amorphous TiO2 film surface with an areal OH density of 4.1/nm², bis(ethylcyclopentadienyl)ruthenium adsorbed, 1.46 nm² surface unit cell by r2SCAN+rVV10 (remark: one patch of a glass that a learned potential made) → nearest-neighbor distance from the molecule's Ru to surface H 2.48 Å, net Bader charge of the adsorbed molecule 0.11 e
amorphous Al2O3 with 7.2 OH per nm², bis(ethylcyclopentadienyl)ruthenium adsorbed on a full inhibitor layer of bis(dimethylamino)dimethylsilane (bound by SiMe2(NMe2)2 + H* → SiC4H12N* + C2H7N; 1.8 per nm²), less one molecule per cell,, 1.11 nm² cell by r2SCAN+rVV10 (remark: one patch of a glass that a learned potential made; the slab has a lower form) → nearest-neighbor distance from the molecule's Ru to surface H 2.62 Å, height of the precursor's Ru relative to the undisturbed layer's topmost non-H atom 0.0 Å, net Bader charge of the adsorbed molecule 0.03 e
methylated amorphous SiO2 with 2.8 × 10¹⁴ Si-CH3/cm² and 1.4 × 10¹⁴ OH/cm² (SiOCH model), bis(ethylcyclopentadienyl)ruthenium adsorbed on a full inhibitor layer of 1,3-dimethylimidazol-2-ylidene (bound by IMe + H* → C5H9N2*; 0.7 per nm²), 1.45 nm² surface unit cell by r2SCAN+rVV10 (remark: one patch of a glass that a learned potential made; the slab may have a lower form) → nearest-neighbor distance from the molecule's Ru to surface H 2.53 Å, height of the precursor's Ru relative to the undisturbed layer's topmost non-H atom 2.1 Å, net Bader charge of the adsorbed molecule 0.04 e